Task: estimate the PBEsol result for CoAg₆ intermetallic (#166).
Answer: formation energy per atom 0.25 eV/atom

Task: estimate the r2SCAN result for Nb₂Ru₅Co intermetallic (#47).
Answer: theoretical E_gap 0.00 eV